DFT results

According to PBEsol, PbNiPt2O6 (Cmmm, orthorhombic) has a formation energy from the elements of -0.75 eV atom⁻¹.